{"formula": "Au₇In₂Ge₂", "sg": "C2/m, No. 12", "xc": "r2SCAN meta-GGA", "average QTAIM atomic volume of Au [Å3]": 21.3, "average QTAIM atomic volume of In [Å3]": 17.4, "average QTAIM atomic volume of Ge [Å3]": 16.6}
{"formula": "ScAuZn₂", "sg": "Fm-3m, No. 225", "xc": "r2SCAN meta-GGA", "density of states at the Fermi level [per eV per atom]": 0.27}
{"formula": "La₁₂Ru₂Pt₅", "sg": "C2/m, No. 12", "xc": "r2SCAN meta-GGA", "PDOS(EF) of lanthanum 5d orbitals per eV per atom of La": 0.94, "PDOS(EF) of lanthanum 4f orbitals per eV per atom of La": 0.097, "PDOS(EF) of ruthenium 4d orbitals per eV per atom of Ru": 0.24, "PDOS(EF) of platinum 5d orbitals per eV per atom of Pt": 0.10}
{"formula": "LaAg₂Al₅", "sg": "Immm, No. 71", "xc": "r2SCAN meta-GGA", "Drude plasma frequency [eV]": 4.32, "r.m.s. Fermi speed [×10⁵ m/s]": 6.58, "ρ·λ [×10⁻¹⁶ Ω m²]": 18.7, "ωp,min [eV]": 3.62, "maximum plasma frequency [eV]": 4.99, "resistivity scaling figure of merit ρλ for the best axis [×10⁻¹⁶ Ω m²]": 15.0}
{"formula": "BaAg₂PbF₈", "sg": "I-4, No. 82", "xc": "r2SCAN meta-GGA", "computed E_gap [eV]": 0.77}
{"formula": "Ag₂IrF₆", "sg": "P4₂/mnm, No. 136", "xc": "r²SCAN shifted to the HSE06 gap", "static index of refraction (electronic only)": 1.76, "optical dielectric constant": 3.11, "refractive index at 589 nm": 1.83, "Δn (long-wavelength limit)": 0.013, "birefringence at 589 nm": 0.006, "direct absorption onset at α = 1 μm⁻¹ [eV]": 1.91}
{"formula": "Ba2ThMg2Bi4", "sg": "C2/m", "xc": "r²SCAN+rVV10", "bandgap pressure coefficient αP [meV/GPa]": -58.1, "computed hydrostatic deformation potential of the gap (dE_g/dlnV) [eV]": 2.29, "computed rate of change of the minimum vertical gap with the natural logarithm of volume [eV]": 2.25, "bulk modulus [GPa]": 39.4}
{"formula": "LiCu2VSe4", "sg": "P-42m", "xc": "r2SCAN meta-GGA", "V/N [Å^3/atom]": 23.8}
{"formula": "CaSc(BO₃)₂", "sg": "R-3, No. 148", "xc": "r2SCAN meta-GGA", "oxygen electric field gradient (Vzz) [×10²¹ V/m²]": 2.93, "EFG asymmetry parameter η at the O site": 0.71, "magnitude of e²qQ/h at the O site [MHz]": 1.81, "highest nuclear quadrupole resonance frequency of oxygen [MHz]": 0.503}
{"formula": "MgHf₂Co₂Ir₂Al", "sg": "P-4m2, No. 115", "xc": "r2SCAN meta-GGA", "elastic tensor component C11 [GPa]": 297, "elastic tensor component C12 [GPa]": 100, "elastic tensor component C13 [GPa]": 137, "elastic tensor component C33 [GPa]": 257, "elastic tensor component C44 [GPa]": 104, "elastic tensor component C66 [GPa]": 61.6}
{"formula": "La₄Ru₂Sn", "sg": "Cc, No. 9", "xc": "r2SCAN meta-GGA", "computed E_gap [eV]": 0.00}
{"formula": "KAsS₃", "sg": "P2₁, No. 4", "xc": "r2SCAN meta-GGA", "electronic band gap at the r2SCAN level without SOC [eV]": 2.09}
{"formula": "Fr₂AcAgCl₆", "sg": "Fm-3m, No. 225", "xc": "r²SCAN+rVV10", "average QTAIM atomic volume of Fr [Å3]": 45.5, "average QTAIM atomic volume of Ag [Å3]": 18.6, "average QTAIM atomic volume of Ac [Å3]": 23.6, "average QTAIM atomic volume of Cl [Å3]": 34.2}
{"formula": "BaSeS", "sg": "Cmcm, No. 63", "xc": "r²SCAN+rVV10", "in-plane me* [mₑ]": 0.58, "electron effective mass mn* (density of states) [mₑ]": 1.0, "conduction band effective density of states Nc at 300 K [cm^-3]": 2.7e+19, "ΔE to next CB [eV]": 0.06, "valence-band hole effective mass [mₑ]": 0.75, "in-plane hole effective mass m*h,∥ [mₑ]": 0.69}
{"formula": "C₁₄H₉ClF₂O₂S", "sg": "P-1, No. 2", "xc": "HSE06 hybrid DFT", "computed direct gap Eg^dir [eV]": 4.35, "computed SOC-corrected band gap [eV]": 4.34}
{"formula": "BaVTeO₆", "sg": "P-31c, No. 163", "xc": "r2SCAN meta-GGA", "effective mass of conduction electrons within the a–b plane [mₑ]": 19}
{"formula": "CaAu2Sn3", "sg": "C2/m", "xc": "r2SCAN meta-GGA", "bulk modulus [GPa]": 60}
{"formula": "EuNiGe₃", "sg": "I4mm, No. 107", "xc": "r2SCAN meta-GGA", "occupation n_4s per Ge atom": 1.4, "germanium 4s band centre (filled states only, Fermi level at zero) [eV]": -8.63, "occupation n_4p per Ge atom": 2.6, "germanium 4p band centre (filled states only, Fermi level at zero) [eV]": -3.56}
{"formula": "LaMg₂Al₁₀", "sg": "Fmmm, No. 69", "xc": "r2SCAN meta-GGA", "density of states at the Fermi level [per eV per atom]": 0.44}
{"formula": "La₅BiS₄", "sg": "C2/m, No. 12", "xc": "HSE06 hybrid DFT", "computed E_gap [eV]": 0.00}
{"formula": "Cs₂Na(CO₃)₂", "sg": "R-3m, No. 166", "xc": "r2SCAN meta-GGA", "m(O) [Bohr magnetons]": 0.11}
{"formula": "C₄H₈ClN₃O", "sg": "P2₁/c, No. 14", "xc": "r²SCAN+rVV10", "electron effective mass mn* (density of states) [mₑ]": 5.1, "conduction band effective density of states Nc at 300 K [cm^-3]": 2.9e+20, "ΔE to next CB [eV]": 0.00, "valence-band hole effective mass [mₑ]": 8.2, "hole density-of-states effective mass [mₑ]": 7.7, "effective valence band density of states (300 K) [cm^-3]": 5.3e+20}
{"formula": "TaPt2Cu", "sg": "I4/mmm", "xc": "r2SCAN meta-GGA", "elastic tensor component C11 [GPa]": 321, "elastic tensor component C12 [GPa]": 243, "elastic tensor component C13 [GPa]": 201, "elastic tensor component C33 [GPa]": 410, "elastic tensor component C44 [GPa]": 109, "elastic tensor component C66 [GPa]": 172}
{"formula": "LaMg₂Ni₉", "sg": "R-3m, No. 166", "xc": "r2SCAN meta-GGA", "logarithmic volume derivative of the magnetic moment": 1.44, "bulk modulus [GPa]": 140}
{"formula": "TiVSb", "sg": "Pmmn, No. 59", "xc": "r2SCAN meta-GGA", "titanium electric field gradient (Vzz) [×10²¹ V/m²]": -3.88, "EFG asymmetry parameter η at the Ti site": 0.52, "magnitude of e²qQ/h at the Ti site [MHz]": 23.2, "highest nuclear quadrupole resonance frequency of titanium [MHz]": 4.83, "vanadium electric field gradient (Vzz) [×10²¹ V/m²]": -1.38, "EFG asymmetry parameter η at the V site": 0.10}
{"formula": "AgCuTiSe₃", "sg": "P2₁/m, No. 11", "xc": "r²SCAN shifted to the HSE06 gap", "computed absorption onset relative to the band gap [eV]": 0.15, "direct absorption onset at α = 10 μm⁻¹ [eV]": 1.38, "α_dir(589 nm) [per μm]": 35, "ideal solar conversion efficiency of a 0.5 micron thick PV cell without phonon-assisted absorption [%]": 22.2}
{"formula": "YMg₄Ga₂", "sg": "P4₂/mnm, No. 136", "xc": "r2SCAN meta-GGA", "real part of the dielectric constant at a wavelength of 633 nm": -7.8, "ε2 at 633 nm": 23}
{"formula": "SnTeSe", "sg": "Pnma", "xc": "r²SCAN+rVV10", "PDOS(EF) of tin 5s orbitals per eV per atom of Sn": 0.025, "PDOS(EF) of tin 5p orbitals per eV per atom of Sn": 0.058, "PDOS(EF) of tellurium 5s orbitals per eV per atom of Te": 0.003, "PDOS(EF) of tellurium 5p orbitals per eV per atom of Te": 0.22, "PDOS(EF) of selenium 4p orbitals per eV per atom of Se": 0.049}
{"formula": "KMgNiIO₆", "sg": "P312, No. 149", "xc": "r²SCAN shifted to the HSE06 gap", "direct absorption onset at α = 1 μm⁻¹ [eV]": 4.59, "computed absorption onset relative to the band gap [eV]": 0.61, "direct absorption onset at α = 10 μm⁻¹ [eV]": 4.90, "α_dir(589 nm) [per μm]": 0.00, "ideal solar conversion efficiency of a 0.5 micron thick PV cell without phonon-assisted absorption [%]": 0.0}
{"formula": "RbNiPS₄", "sg": "I4/mcm, No. 140", "xc": "r²SCAN+rVV10", "magnitude of e²qQ/h at the Ni site [MHz]": 75.7, "highest nuclear quadrupole resonance frequency of nickel [MHz]": 37.9, "phosphorus electric field gradient (Vzz) [×10²¹ V/m²]": -0.91, "EFG asymmetry parameter η at the P site": 0.00, "sulfur electric field gradient (Vzz) [×10²¹ V/m²]": 15.8, "EFG asymmetry parameter η at the S site": 0.71}
{"formula": "CsIn2TiCl6", "sg": "C2/m", "xc": "r²SCAN+U+rVV10 shifted to the HSE06 gap", "static index of refraction (electronic only)": 1.89, "optical dielectric constant": 3.57, "refractive index at 589 nm": 1.95, "Δn (long-wavelength limit)": 0.039, "birefringence at 589 nm": 0.049, "direct absorption onset at α = 1 μm⁻¹ [eV]": 3.43}
{"formula": "CaMg₈Pd₄", "sg": "I4/mmm, No. 139", "xc": "r2SCAN meta-GGA", "volume-specific absorption cross-section σ_abs/V of a small sphere in H₂O (400–700 nm) [μm²/μm³]": 30, "volume-specific absorption cross-section σ_abs/V of a small sphere in H₂O (700–1350 nm) [μm²/μm³]": 3.1}